Within GGA-PBEsol, Ti3MoSe6 (space group R-3) (on the lattice of Zr3MoSe6) is found to have a net magnetization of 0.09 μ_B/atom. tetragonal LaNiO2 (space group P4/mmm, #123) (ε_[001] = +1.6%, uniaxial) was studied in HSE, where its net magnetization equals 0.24 μ_B/atom. monoclinic VSnS2Se2 (space group C2/m, #12) was studied in HSE, where its net magnetization equals 0.17 μ_B/atom. rhombohedral Co4Pd (space group R-3m, #166) was studied in r²SCAN, where its net magnetization equals 1.55 μ_B/atom.